Computed values

r2SCAN meta-GGA predicts that monoclinic AgAl₃Te₅ in C2, #5 has a density of 4.82 g/cm³, an energy above competing phases of 8 meV/atom and a cohesive energy of 3.28 eV/atom. r2SCAN+D4 predicts that monoclinic Ti₂VS₄ in C2/m, #12 has a density of 3.87 g/cm³, an energy above competing phases of -16 meV/atom and a states at Fermi level of 0.30 per eV per atom. r2SCAN meta-GGA predicts that hexagonal LiPdAu₂Sn₄ in P6₃mc, #186 has a density of 9.27 g/cm³, an energy above competing phases of -1 meV/atom, a cohesive energy of 3.53 eV/atom and a states at Fermi level of 0.302 per eV per atom. r2SCAN+U predicts that monoclinic CsAgFeF₆ in C2/c, #15 has a density of 4.42 g/cm³ and an energy above competing phases of 2 meV/atom. r2SCAN meta-GGA gives CaHfF6 in P-31c a density of 4.07 g/cm³ and a cohesive energy of 5.84 eV/atom. r2SCAN meta-GGA gives orthorhombic LiC₂N₃ in Cmc2₁, #36 a density of 3.28 g/cm³, an energy above competing phases of 460 meV/atom and a cohesive energy of 5.06 eV/atom. r2SCAN meta-GGA predicts that K2LiCuH6 in Fm-3m has a density of 2.24 g/cm³, a cohesive energy of 2.20 eV/atom and a states at Fermi level of 0.25 per eV per atom. r2SCAN meta-GGA gives NaCoPt2O6 in P63/mcm a density of 7.11 g/cm³, an energy above competing phases of 2 meV/atom and a cohesive energy of 4.45 eV/atom. r2SCAN+rVV10 gives tetragonal Bi₂AuO₄Br in I4/mcm, #140 a density of 9.18 g/cm³ and a cohesive energy of 3.67 eV/atom. r2SCAN meta-GGA gives hexagonal LiCo₃Ge₂ in P6/mmm, #191 a density of 6.57 g/cm³, an energy above competing phases of 210 meV/atom, a cohesive energy of 3.86 eV/atom and a states at Fermi level of 0.80 per eV per atom. r2SCAN+rVV10 predicts that cubic Li₆PdBr₈ in Fm3̄m, #225 has a density of 4.08 g/cm³, an energy above competing phases of 15 meV/atom and a cohesive energy of 3.19 eV/atom. DFT (PBE) gives orthorhombic AgBaYTe₃ in Cmcm, #63 a density of 6.03 g/cm³, an energy above competing phases of -28 meV/atom and a cohesive energy of 3.92 eV/atom. In experiments on CeVO4 (I41/amd), the density is 4730 kg/m³ (295 K). r2SCAN meta-GGA predicts that CeVO4 in I41/a has a density of 5.39 g/cm³, an energy above competing phases of 19 meV/atom and a cohesive energy of 6.56 eV/atom. r2SCAN meta-GGA gives monoclinic Fe(OH)₂F in C2, #5 a density of 3.45 g/cm³, an energy above competing phases of 19 meV/atom and a cohesive energy of 4.21 eV/atom. r2SCAN meta-GGA gives tetragonal NiPt₂Al₂ in P4/m, #83 a density of 12.28 g/cm³, an energy above competing phases of 122 meV/atom, a cohesive energy of 5.42 eV/atom and a states at Fermi level of 0.48 per eV per atom. r2SCAN+rVV10 gives monoclinic Cs₂PbHgCl₆ in P2₁/c, #14 a density of 4.59 g/cm³, an energy above competing phases of 10 meV/atom and a cohesive energy of 2.99 eV/atom. r2SCAN meta-GGA gives rhombohedral Ba₂Pt₃Zn₁₄ in R3m, #160 (NM calculation) a density of 9.09 g/cm³, a cohesive energy of 2.55 eV/atom and a states at Fermi level of 0.38 per eV per atom. r2SCAN+rVV10 gives Sr(OH)2·H2O in Pmc21 a density of 3.16 g/cm³, an energy above competing phases of -19 meV/atom and a cohesive energy of 4.16 eV/atom. r2SCAN+U predicts that trigonal FeBPO₄(OH)₂ in P3₂21, #154 has a density of 3.11 g/cm³ and an energy above competing phases of -5 meV/atom. r2SCAN meta-GGA gives orthorhombic Ta₁₀Mo₂Ni₃ in Cmmm, #65 a density of 14.82 g/cm³, a cohesive energy of 7.06 eV/atom and a states at Fermi level of 0.85 per eV per atom. r2SCAN meta-GGA predicts that trigonal Sc₆Mg₂H₁₁ in P3m1, #156 has a density of 2.61 g/cm³, an energy above competing phases of 24 meV/atom, a cohesive energy of 3.43 eV/atom and a states at Fermi level of 0.28 per eV per atom. r2SCAN+rVV10 gives orthorhombic LiAlS₂ in Pna2₁, #33 a density of 2.07 g/cm³, an energy above competing phases of -78 meV/atom and a cohesive energy of 4.35 eV/atom. r2SCAN meta-GGA gives Ag5Zn2Fe3O10 in C2/m a density of 6.95 g/cm³, an energy above competing phases of 6 meV/atom and a cohesive energy of 4.02 eV/atom. Experiment gives Mg3TeO6 (R-3) a density of 4.47 g/cm³ (rhombohedral Mg3TeO6 type, X-ray density). r2SCAN+rVV10 predicts that rhombohedral Mg₃TeO₆ in R3̄, #148 has a density of 4.50 g/cm³, an energy above competing phases of -46 meV/atom and a cohesive energy of 4.90 eV/atom. r2SCAN+rVV10 gives LiRhF4 in C2/m a density of 4.71 g/cm³ and a cohesive energy of 4.11 eV/atom. DFT (PBEsol) gives tetragonal YScPdCu in P4/nmm, #129 a density of 6.75 g/cm³ and a states at Fermi level of 0.76 per eV per atom. r2SCAN meta-GGA predicts that monoclinic Sr₂ZrReO₆ in C2/m, #12 has a density of 6.87 g/cm³ and a cohesive energy of 6.34 eV/atom. r2SCAN meta-GGA gives tetragonal V₉Ir₃Si₄ in I4̄2m, #121 a density of 9.23 g/cm³, a cohesive energy of 5.73 eV/atom and a states at Fermi level of 0.633 per eV per atom. r2SCAN meta-GGA gives rhombohedral Pt₄Sn₆Sb₃Te₃ in R3, #146 a density of 8.71 g/cm³, a cohesive energy of 3.93 eV/atom and a states at Fermi level of 0.42 per eV per atom. DFT (PBE) gives cubic MgIrPdIn in F4̄3m, #216 a density of 10.95 g/cm³, an energy above competing phases of 26 meV/atom, a cohesive energy of 4.15 eV/atom and a states at Fermi level of 0.42 per eV per atom. r2SCAN meta-GGA gives monoclinic YHfTaO₆ in C2/c, #15 a density of 7.96 g/cm³ and a cohesive energy of 7.48 eV/atom. r2SCAN meta-GGA predicts that CoMnPt2O6 in Cmmm has a density of 9.23 g/cm³, an energy above competing phases of 199 meV/atom, a cohesive energy of 4.66 eV/atom and a states at Fermi level of 0.30 per eV per atom.